DFT results

## alpha-quartz SiO2, aluminum dopant on a silicon site paired with a nitrogen dopant on an oxygen site (AlSi–NO), charge 0, spin 1, about C1 symmetry, nucleus: O with 2 Si at 1.59 to 1.62 Å, 2.61 Å from the atom with the most spin
DFT-HSE06 results
a_iso(¹⁷O): -8.94 MHz
¹⁷O axial hyperfine parameter b with A∥ = a + 2b: -2.76 MHz
quadrupolar coupling constant χ of oxygen-17: -5.12 MHz
quadrupole asymmetry parameter: 0.18
Voronoi spin population of the atom: 0.034 electrons
s-orbital spin population in the atom's PAW sphere: 0.002 electrons